Calculated properties

Within r2SCAN+SOC, the (110) cubic CaPtPdIn surface in F4̄3m, no. 216 (4.7 Å thick layer) is found to have an E_vac − E_F of 3.04 eV.
rhombohedral HfGe₃Si₂N₈ in R3m, no. 160 was studied in r²SCAN, where its calculated widest DOS gap near the Fermi level E_F equals 2.321 eV and its calculated electronic gap between occupied and empty levels equals 2.321 eV.
Substitutional Sn on the Bi site (site 2 of 2) in rhombohedral LaScBi₂O₆ in R3, no. 146 (sublattice concentration 1/6) was studied in SCAN+rVV10 (remark: doubtful: it includes the strain energy of another functional's geometry), where its substitutional energy equals -0.46 eV.
Within PBEsol, a (101̄0) slab of Fe₂Ge (thickness ~11 Å, Ni replacing the outermost Fe atoms) is found to have a mean density of states in a window of roughly ±0.2 eV centred on E_F of 0.826 states/eV per atom, a spin polarization P close to the Fermi level of -56.88 % and a largest on-site spin moment of 2.522 μB.
Within SG4, orthorhombic Mo₅B₃ in Fmmm, no. 69 is found to have a mean density of states in a window of roughly ±0.4 eV centred on E_F of 0.511 states/eV per atom.
Within r2SCAN+D3(BJ)-ATM, neutral Sc on the Ga site in monoclinic Sc₂Ga₂GeO₈ in C2/m, no. 12 (pure-element reservoirs, 26-atom supercell) is found to have an E_form of -4.18 eV.
cubic Mn₄Co₈SiGe₃ in Pm3̄m, no. 221 was studied in PBEsol, where its formation energy per atom equals -0.33 eV atom⁻¹.
Within r2SCAN+rVV10, OsClBr3 in Cc is found to have a largest on-site spin moment of 1.177 μB.
trigonal Pt₃Cu₂ in P3̄m1, no. 164 was studied in MEAM (force field), where its lowest optical phonon frequency at Γ (imaginary shown as negative) equals 40.79 cm-1.
Within HSE06, the (001) surface of CaNiSi2 in Cmcm (5.8 Å film) (remark: doubtful: it includes the strain energy of another functional's geometry) is found to have a specific surface energy of 1.35 J/m².
Within vdW-DF-C09, substitutional H on the O site in tetragonal LaVO₄ (with 12.5% hydrogen) is found to have a M_tot per cell of 1 μB and a largest on-site spin moment of 0.847 μB.
the (101̄1) hexagonal HfCu₂ surface in P6/mmm, no. 191 (15.6 Å thick layer) was studied in HLE17, where its mean density of states in a window of roughly ±0.2 eV centred on E_F equals 0.658 states/eV per atom.
Substitutional Sb on the Ge site (site 2 of 6) in monoclinic ordered Sn₀.₃Ge₀.₆Si₀.₁ in Cm, no. 8 (sublattice concentration 1/18) was studied in optPBE-vdW, where its substitutional energy equals 0.52 eV.
orthorhombic Pd₃In₂Sb in Cmcm, no. 63 was studied in LDA, where its mean density of states in a window of roughly ±0.4 eV centred on E_F equals 0.441 states/eV per atom.
Within LDA, substitutional Sn on the Al site in tetragonal InGaAl₂N₄ in I4̄2m, no. 121 (sublattice concentration 1/8) (remark: doubtful: it includes the strain energy of another functional's geometry) is found to have a substitutional energy of 4.60 eV.
Within r²SCAN, cubic CsRbNbVN₄ in F4̄3m, no. 216 is found to have an electron effective mass of 0.34 m₀.